Simulation summary

Ag₂HgSiSe₄ [No. 31] / r2SCAN / formation energy: -0.32 eV atom⁻¹
LaZr₂Si [No. 63] / r2SCAN / formation energy: -0.46 eV atom⁻¹
ZrTiN₂ [No. 5] / SevenNet-0 (machine-learned potential) / formation energy: -1.71 eV atom⁻¹
PbSn₄MgSe₆ [No. 10] / LAK (remark: doubtful: it includes the strain energy of another functional's geometry) / formation energy: -0.49 eV atom⁻¹
C50H56F4N4O2 [P-1] / PBEsol+D3(BJ) (remark: doubtful: it includes the strain energy of another functional's geometry) / formation energy: -0.10 eV atom⁻¹
LaBi₂ [No. 63] / PBEsol / formation energy: -0.78 eV atom⁻¹
NbRuGe [No. 187] / RPA@r2SCAN / formation energy: -0.41 eV atom⁻¹
Ga₅N₃PAs [No. 160] / LAK (remark: doubtful: it includes the strain energy of another functional's geometry) / formation energy: -0.30 eV atom⁻¹
FeSb₂O₆ [No. 162], 33% unlike-species pairs, P-31m ordering / r2SCAN / formation energy: -1.47 eV atom⁻¹
Ta₃CrAl₂C₂ [No. 156] / PBEsol / formation energy: -0.46 eV atom⁻¹
K₂PdHg₂Cl₈ [No. 12] / rMS-RPBEl (remark: doubtful: it includes the strain energy of another functional's geometry) / formation energy: -0.91 eV atom⁻¹
Ag2GeSSe2 [Cmc21] / vdW-DF (remark: doubtful: it includes the strain energy of another functional's geometry) / formation energy: -0.16 eV atom⁻¹
BeHg₂ZnTe₄ [No. 160] / r2SCAN / formation energy: -0.29 eV atom⁻¹
Al2In4N3As3 [Amm2] / rVV10 / formation energy: 0.12 eV atom⁻¹
Cs₂HfF₄Cl₂ [No. 12] / PBEsol / formation energy: -3.01 eV atom⁻¹
NbZr₂C₂ [No. 71] / SevenNet-0 (machine-learned potential) / formation energy: -0.66 eV atom⁻¹
VGaGe [No. 151] / PBEsol / formation energy: -0.22 eV atom⁻¹
Au2Sn3Pb [Pn-3m] / GAM / formation energy: 0.04 eV atom⁻¹
Mn₇Al₂ [No. 164] / BEEF-vdW (remark: doubtful: it includes the strain energy of another functional's geometry) / formation energy: -0.13 eV atom⁻¹
Ta₅In₂C₃ [No. 166] / PBEsol / formation energy: -0.51 eV atom⁻¹
GeSb₄Se₇ [No. 164] / r2SCAN (remark: doubtful: it includes the strain energy of another functional's geometry) / formation energy: -0.24 eV atom⁻¹
BaSiF₆ [No. 225] / PBEsol / formation energy: -3.53 eV atom⁻¹; vs expt.: BaSiF6 (R-3m): formation enthalpy = -677.42 kcal/mol
Li5Ge [R32] / RPA@PBEsol (remark: doubtful: it includes the strain energy of another functional's geometry) / formation energy: -0.22 eV atom⁻¹
Sn₈Si₇C [No. 160] / PBEsol / formation energy: 0.31 eV atom⁻¹